Simulation summary

At the rVV10 level, Ag2CS3 (P21/m) shows a formation energy of 0.04 eV/atom.